DFT results

Within r2SCAN meta-GGA, Y2ScIrS6 [P2_1/c] is found to have a volume per atom of 19.9 Å³/atom.
Within r2SCAN meta-GGA, α-Zr5Si4 is found to have a volume per atom of 18.5 Å³/atom.
Within r2SCAN meta-GGA, TbNi2Si3 [I4/mmm] is found to have a volume per atom of 15.0 Å³/atom.
Sc2AuGa [Fm-3m] was studied in r2SCAN meta-GGA, where its volume per atom equals 19.2 Å³/atom.